Computed values

Compound  Symmetry  Theory  Result
kyanite-type Al2GeO5  P-1  r2SCAN  mean Bader basin volume (Al) 3.2 Å³; mean Bader basin volume (Ge) 7.5 Å³; mean Bader basin volume (O) 12.7 Å³
monoclinic Cu2Zn8Ga  C2/m  r2SCAN  mean Bader basin volume (Cu) 14.3 Å³; mean Bader basin volume (Zn) 14.4 Å³; mean Bader basin volume (Ga) 17.4 Å³